Simulation summary

With one-shot HSE06 on r²SCAN+rVV10 orbitals and geometries, we obtain for a free-standing (010) film of 3 cation layers cut from polar orthorhombic (Pca21) Hf0.5Zr0.5O2 (polar axis c, Hf and Zr in alternate planes, bare) (remark: not checked against measurements; it may have no barrier to the lower form; only metastable; the k-mesh can miss a band edge) an EEA on the low-vacuum-level side of the slab of 2.81 eV. With r²SCAN+rVV10, we obtain for a nonpolar o-phase (Pbcn) ZrO2 (111) film with 5 layers of metal ions and vacuum on both sides (reference cell for hkl: 5.0 × 5.6 × 5.2 Å, adsorbate loading per face: 1 HF per 48 Å²) (remark: not checked against measurements; the Pbcn crystal isn't quite a minimum; it may have no barrier to the lower form; sensitive to the arrangement of H; only metastable; the k-mesh can miss a band edge) an electron affinity χ referenced to the bulk CBM on the side with the higher vacuum level of 2.78 eV and a depth of the bulk conduction band minimum below vacuum on the lower-vacuum-level side of 2.22 eV. Calculations on a freestanding HfO2 membrane with (111) faces and 10 cation layers, derived from the polar oIII polymorph (Pca2_1) (c as the polar axis, uptake of 4 H2O per surface plus transfer of 1 H⁺ from the positive to the negative surface, cell area 45 Å²) with one-shot HSE06 on r²SCAN+rVV10 orbitals and geometries (remark: not checked against measurements; some molecules are loosely bound and turn easily; sensitive to the arrangement of H; the k-mesh can miss a band edge) yield an Eea relative to the bulk conduction-band edge (positively polarised face) of 0.92 eV and an electron affinity E_vac − EC (bulk EC, surface with negative bound polarization charge) of -0.40 eV.